Mo (Im-3m), ordered alloy formed by replacing 1 out of every 16 Mo atoms with Sb, Mo15Sb cell in Pm-3m, no net charge
functional: r2SCAN
remark: good to about 1 Å³
volume change per Sb atom (from the pure host): 3.8 Å³